We ran r2SCAN+rVV10 on o-HfO$_2$ (Pca2₁, polar) with 4.69% of O sites vacant and uncompensated (unstrained Hf$_{32}$O$_{61}$ supercell) (remark: not checked against measurements) and found that its a-axis length is 5.231 Å, its b lattice parameter is 5.013 Å and its unit-cell dimension along the c axis is 5.014 Å.
We ran DFT-r2SCAN on HfO$_2$:Sc,F (P21/c monoclinic) with 12.5% cation-site Sc and 6.25% anion-site F (fully relaxed, single Hf$_{28}$Sc$_4$O$_{60}$F$_4$ SQS) and found that its mean strain-clamped static permittivity, electronic plus ionic is 16.9, its smallest principal component of the clamped static dielectric tensor is 14.4, its second-largest principal static permittivity at constant strain is 17.7 and its largest principal static dielectric constant at fixed strain is 18.5.
We ran B2GP-PLYP-D3(BJ)//ωB97X-D3(BJ) on the gas-phase dissociative electron attachment e⁻ + hfac → CF3C(O)CHCO + CF3⁻ (parent molecule: the neutral radical of the hexafluoroacetylacetonato ligand) (remark: not checked against measurements) and found that its 0 K thermochemical threshold energy is -0.93 eV.
When the reactant complex of the gas-phase oxidative addition Rh(acac) + HI → RhH(acac)I (triplet; acac: acetylacetonate) is calculated with PBE0-D3(BJ)//ωB97X-D3(BJ) (remark: not checked against measurements; a ground state's spin is unsure), the relative enthalpy ΔH at 298 K (isolated reactants taken as zero) is -77.5 kJ mol⁻¹.
When the reaction Si-O + NH3 → Si-NH2 + H-O of one molecule with one Si-O bond in organosilica glass (SiCOH) with Si:CH3 = 3:1 (model composition Si$_{30}$C$_{10}$O$_{55}$H$_{30}$) (a single typical 1.6 Å bond between the attacked Si (bound to 4 O) and the leaving O (bound to 2 Si, bond angle 153°)) is calculated with PBE0-D3(BJ) on r2SCAN+rVV10 geometries (remark: the same calculation in r2SCAN+rVV10 missed its lab check on reaction energies; the glass is a bond-switching model), the ΔE$_{rxn}$ (vs. free molecule + empty glass, negative = favourable) is 1.01 eV.
When vacancy-compensated Ca-doped Pca2₁ HfO$_2$, Ca on 3.12% of cation sites and vacancies on 1.56% of O sites (film orientation (111), -3% biaxial strain, single quasi-random Hf$_{31}$CaO$_{63}$ supercell, lowest unconstrained path located for switching 32 formula units) is calculated with r2SCAN+rVV10, the volume per cation at the transition state is 32.23 Å3 and the theoretical band-gap energy (at the transition state) is 4.1 eV.
We ran transition-state theory on rev-vdW-DF2//r2SCAN+rVV10 on WF6 adsorbed on amorphous SiO$_2$ with 4.1 OH/nm² (supercell area of 1.45 nm²) (remark: not checked against measurements; one patch of a glass that a learned potential made; the slab has a lower form) and found that its activation energy for molecular desorption from the Arrhenius equation at 250 °C is 0.32 eV, its log10[k$_{des}$,mol (s⁻¹)] at 150 °C is 11.8, its log10[k$_{des}$,mol (s⁻¹)] at 250 °C is 12.6 and its log10[k$_{des}$,mol (s⁻¹)] at 350 °C is 13.0.
When a Ga atom (bonded to 4 O; 3.73 Å from the defect) at an O vacancy (charge 0; the missing O was bonded to 1 In, 2 Ga and 1 Zn; nearest metals In at 1.4 Å, Ga at 1.8 Å, Zn at 2.5 Å, Ga at 2.5 Å and Ga at 3.5 Å) in amorphous In-Ga-Zn oxide (In:Ga:Zn = 1:2:1) is calculated with HSE06 on r2SCAN geometries (remark: such values missed their lab check; a learned potential made the glass; the sign means little, as η is near 1), the gallium-71 quadrupolar coupling C_Q is -23.2 MHz.
When an O atom (bonded to 2 In and 1 Zn at 2.00 to 2.12 Å) in a-InZnO (In:Zn = 1:3) (sample 3, generated by quenching, no defect introduced) is calculated with r2SCAN with semicore states (remark: such values missed their lab check; a learned potential made the glass), the NQCC C_Q for ¹⁷O is 4.04 MHz.
We ran PBE0-D3(BJ)//ωB97X-D3(BJ) on gaseous WF2Cl (name: chlorodifluorotungsten) (remark: not checked against measurements; a ground state's spin is unsure) and found that its adiabatic ionisation potential (AIP) is 8.39 eV.
We ran r2SCAN+rVV10 on the reaction Hf(MeCp)2Me(OMe) → C14H19HfO* + H* (by C-H scission; Hf(MeCp)2Me(OMe) = methoxo(methyl)bis(methylcyclopentadienyl)hafnium) at a full inhibitor layer of butanethiol (bound by BuSH → C4H9* + S* + ½ H2; 2.7 per nm²) on clean (110) surface of tungsten (supercell area of 1.48 nm²) and found that its reacting C···H separation at the transition state is 1.72 Å, its reacting H···W separation at the transition state is 1.86 Å and its reacting C···W separation at the transition state is 2.87 Å.
When tetragonal P42/nmc Hf$_{0.5}$Zr$_{0.5}$O$_2$ co-doped with Y on 6.25% of cation sites and F on 3.12% of anion sites (fully relaxed, single Hf$_{15}$Zr$_{15}$Y$_2$O$_{62}$F$_2$ SQS) is calculated with DFT-r2SCAN (remark: the same calculation in r2SCAN+rVV10 missed its lab check; the tetragonal cell has distorted in this method), the energy relative to the polar orthorhombic Pca2_1 phase is 49.9 meV per formula unit.